Simulation summary

MgCd₃Zn₃Te₇ [R3m] by DFT (PBEsol) => bulk modulus B 43 GPa
YNiZn4 [P-6m2] by DFT (PBEsol) => lowest optical-branch frequency at the BZ center (negative for an imaginary mode) 77.95 1/cm, phonon-limited basal-plane resistivity at room temperature 30.47 micro-ohm cm, ρc (phonon-limited, 300 K) 19.84 micro-ohm cm, λep 0.511, mean free path of electrons at room temperature 5.256 nm
GaO [Immm], under an applied pressure of 4 GPa by DFT-LDA => computed energy gap 2.01 eV
Sc2ZnCdSn2 [Amm2] by DFT (PBEsol) => crystal density 6.801 g/cm3, mean nearest-neighbour distance 2.853 Å, average distance from Zn to its 3 nearest neighbors 2.716 Å, average distance from Cd to its 3 nearest neighbors 2.716 Å
Ba3GaO4F [I4/mcm] by r2SCAN meta-GGA (remark: without LO-TO splitting) => top zone-centre optical mode 633 1/cm
Ta₂NbPd [P4/mmm] by PET-OMat-S (machine-learned potential) => volume 17.4 Å^3/atom
RbK₄AuP₂ [R3̄m] by MACE-MPA-0+D3(BJ) (machine-learned potential) (remark: without LO-TO splitting) => top zone-centre optical mode 295 1/cm
Hf₂Zr₂CN₃ [Pmmm] by DFT (PBEsol) => computed energy gap 0.00 eV
Si₂CSn [Fmm2], +1.5% (010) biaxial strain by PET-OMAD-S (machine-learned potential) => ΔE vs. the undeformed cell 5.523 meV per atom, average in-plane normal stress (+ tensile, − compressive) 3.033 GPa
In₂WO₆ [P3̄1m] by HSE12+SOC => C44 133.8 GPa, maximum phonon frequency at Γ (simulation cell) 869.4 1/cm, Poisson's ratio (Hill) 0.291, speed of sound (longitudinal, polycrystalline) 6.788 km s⁻¹, speed of sound (shear waves, polycrystal) 3.687 km s⁻¹, Debye characteristic temperature from elastic data 540.2 K
PbMg3SeTe3 [Pmm2] by DFT (PBEsol) (remark: without LO-TO splitting) => top zone-centre optical mode 266 1/cm
Ti₃RhMnCo [I4/mmm] by DFT (PBEsol) => bulk modulus B 201 GPa
Sn₂MoSiO₆ [R3] by DFT-LDA (remark: doubtful: it includes the strain energy of another functional's geometry) => ΔHf -2.07 eV/atom
K₃LuNb₂O₈ [P3̄m1] by r2SCAN+D3(BJ)-ATM => ΔHf -2.85 eV/atom
MgIn₂Se₂Te₂ [C2] by r2SCAN meta-GGA => cell length a 8.589 Å, b lattice parameter 12.00 Å, c lattice constant 6.113 Å, crystal density 4.854 g/cm3, mean nearest-neighbour distance 2.662 Å, conventional unit cell angle β 133.6 degrees
NaLiAu2Pb2Te4 [P2] by r2SCAN meta-GGA => average distance from Na to its 8 nearest neighbors 3.288 Å, average distance from Li to its 8 nearest neighbors 3.040 Å
MnFe₂Co₃ [P4/mmm], -1.2% (110) biaxial strain by HISS => computed energy gap 0.00 eV
Ti₃MoCuNi [I4/mmm], -1% (110) biaxial strain by r2SCAN meta-GGA => lattice strain Δd/d0 of the (110) planes 1.183 %
Ba₂SrCaAu [P4/mmm] by HSE06 hybrid DFT => density of states within about 0.2 eV of the Fermi energy 0.828 states/eV per atom
PdAl2 [Fm-3m], +6.75% shear strain between [110] and [001] by EAM (force field) => lowest optical-branch frequency at the BZ center (negative for an imaginary mode) 203.7 1/cm
Ba₂SrPbPt₂O₆ [Cm], +1.6% (010) biaxial strain by B3PW91 => computed energy gap 2.23 eV
MgCdZn₂Te₃S [Cm] by r2SCAN meta-GGA => mean clamped-ion dielectric constant 6.571, static refractive index n(0) averaged over directions 2.563
Ga₃Al₂AsSb₄ [Imm2] by DFT (PBEsol) (remark: without LO-TO splitting) => top zone-centre optical mode 339 1/cm
C16 Zr₂Ni [I4/mcm] by r2SCAN meta-GGA => lowest optical-branch frequency at the BZ center (negative for an imaginary mode) 122.8 1/cm